DFT results

BaPtZn in P63/mmc by PBEsol+SOC (remark: doubtful) -> density of states within about 0.2 eV of the Fermi level 0.498 states/eV per atom
WCo5 in #189 by GGA-PBEsol -> density of states within about 0.2 eV of the Fermi level 1.019 states/eV per atom, spin polarisation near the Fermi level -20.01 %, largest spin moment on one atom 0.869 μB
AuZn in #187, at the lattice parameters of AuAl by rev-vdW-DF2 -> density of states within about 0.2 eV of the Fermi level 0.386 states/eV per atom
Lu3HfPd4 in #8, uniaxial strain ∥ [001]: -0.8% by r²SCAN -> density of states within about 0.2 eV of the Fermi level 0.526 states/eV per atom, energy relative to the unstrained cell 0.312 meV/atom, uniaxial stress, positive in tension -0.743 GPa
HfSb2 in #140 by LDA+SOC -> density of states within about 0.2 eV of the Fermi level 0.260 states/eV per atom
SrCo2Ge2 in #139 by BEEF-vdW -> density of states within about 0.2 eV of the Fermi level 0.526 states/eV per atom
CaPdCuGe2 in #119 by GGA-PBEsol -> density of states within about 0.2 eV of the Fermi level 0.453 states/eV per atom, shear modulus (Hill average) 33.36 GPa, Young's modulus (Hill average) 89.47 GPa, elastic constant C11 145.8 GPa, elastic constant C12 43.90 GPa, elastic constant C13 80.76 GPa
Ru2W3C2N3 in #187, at the lattice parameters of Nb2W3C2N3 by GGA-PBEsol -> density of states within about 0.2 eV of the Fermi level 0.833 states/eV per atom
ordered Lu2CS0.5Se0.5 in #187 by GGA-PBEsol -> density of states within about 0.2 eV of the Fermi level 0.087 states/eV per atom, shear modulus (Hill average) 87.04 GPa, Young's modulus (Hill average) 208.6 GPa, elastic constant C11 225.5 GPa, elastic constant C12 58.79 GPa, elastic constant C13 56.13 GPa
Pt2B in #194, [0001]–[11-20] shear strain: +3.38% by HSE -> density of states within about 0.2 eV of the Fermi level 0.478 states/eV per atom, energy relative to the unstrained cell -1.133 meV/atom, shear stress -0.378 GPa
ordered AuSn0.5Ge0.5Te2 in #42, at the lattice parameters of Ag2SnGeTe4 by SCAN+rVV10 -> density of states within about 0.2 eV of the Fermi level 0.132 states/eV per atom
PdAg5 in Cmmm, +2.4% biaxial strain in the (100) plane by r²SCAN -> density of states within about 0.2 eV of the Fermi level 0.257 states/eV per atom, energy relative to the unstrained cell 5.360 meV/atom, mean in-plane stress, positive in tension 1.957 GPa
ordered Pt2Ge0.5Si0.5 in #99 by GGA-PBEsol -> density of states within about 0.2 eV of the Fermi level 0.201 states/eV per atom, Drude plasma energy (mean over directions) 3.105 eV, Drude plasma energy (in the basal plane) 3.336 eV, Drude plasma energy (along c) 2.581 eV, resistivity times mean free path, ρλ (mean over directions) 31.97 10⁻¹⁶ Ω m², resistivity times mean free path, ρλ (in the basal plane) 26.67 10⁻¹⁶ Ω m²
MoPt2-type VPt2, +1% isotropic strain within the (001) plane by mBEEF -> density of states within about 0.2 eV of the Fermi level 0.655 states/eV per atom, mean Fermi velocity 4.854 10⁵ m/s, energy relative to the unstrained cell 4.810 meV/atom, mean in-plane stress, positive in tension 4.922 GPa
VRh2Ir in #123 by HSEsol -> density of states within about 0.2 eV of the Fermi level 0.360 states/eV per atom, mean Fermi velocity 6.561 10⁵ m/s
TiN, +2% biaxial strain in (111), no Poisson relaxation by LAK -> density of states within about 0.2 eV of the Fermi level 0.454 states/eV per atom, mean Fermi velocity 6.675 10⁵ m/s, energy relative to the unstrained cell 17.71 meV/atom, mean in-plane stress, positive in tension 13.07 GPa
FeNi2HgN in #123, at the lattice parameters of FeNi2ZnN by LAK -> density of states within about 0.2 eV of the Fermi level 0.375 states/eV per atom, spin polarisation near the Fermi level -20.12 %, largest spin moment on one atom 2.696 μB
AgY2 in P4/mmm by MS-B86bl -> density of states within about 0.2 eV of the Fermi level 1.065 states/eV per atom
CaRu3B2 in #191 by LDA -> density of states within about 0.2 eV of the Fermi level 0.972 states/eV per atom
ordered BaSn0.5Ge0.5 in #38, +0.75% isotropic strain within the (001) plane by GGA-PBEsol -> density of states within about 0.2 eV of the Fermi level 0.378 states/eV per atom, mean Fermi velocity 2.942 10⁵ m/s, energy relative to the unstrained cell 0.678 meV/atom, mean in-plane stress, positive in tension 0.450 GPa
AlPd2 in #139, at the lattice parameters of AlAu2 by MS-PBEl -> density of states within about 0.2 eV of the Fermi level 0.433 states/eV per atom, mean Fermi velocity 7.040 10⁵ m/s
hexagonal PdTe, +2.4% isotropic strain within the (10-10) plane by r²SCAN -> density of states within about 0.2 eV of the Fermi level 0.511 states/eV per atom, mean Fermi velocity 5.634 10⁵ m/s, Drude plasma energy (mean over directions) 5.566 eV, resistivity times mean free path, ρλ (mean over directions) 11.80 10⁻¹⁶ Ω m², energy relative to the unstrained cell 7.100 meV/atom, mean in-plane stress, positive in tension 2.158 GPa
HfNb2VN4 in #156 by r²SCAN -> density of states within about 0.2 eV of the Fermi level 0.233 states/eV per atom
YGa2 in Cmcm by r²SCAN -> density of states within about 0.2 eV of the Fermi level 0.463 states/eV per atom